formula	space group	case	method	result
CsRbFe4As4	Cmmm, #65	(100) in-plane biaxial strain of -1.2%	DFT-LDA	magnetic moment per atom 0.33 μB/atom
SrCo2Cr2O8	R-3, #148	-	PBE+U	a 5.052 Å; lattice constant c 21.61 Å